Calculations on Cr3Ti3CN5 (space group P3m1, trigonal) with DFT-PBEsol (remark: not the ground state) yield a DOS within ~0.4 eV of EF of 0.632 states/eV per atom, a near-EF spin polarization of 31.91 % and a max. atomic spin moment ms of 2.003 μB.

Calculations on Co2IrTi (space group P4/mmm, tetragonal) with DFT (r2SCAN) yield an a of 3.658 Å and a c-axis lattice parameter of 3.661 Å.

With rSCAN, we obtain for ordered AlAs0.75P0.25 (space group Pm-3m, cubic) an average volume per atom of 17.6 A^3/atom.

Calculations on Mo2Ta2SSe6I (space group Cm, monoclinic) (pair in the far arrangement) with HSE03 (remark: doubtful: it includes the strain energy of another functional's geometry) yield a pair interaction energy E_int (negative values indicate attraction) of 0.204 eV.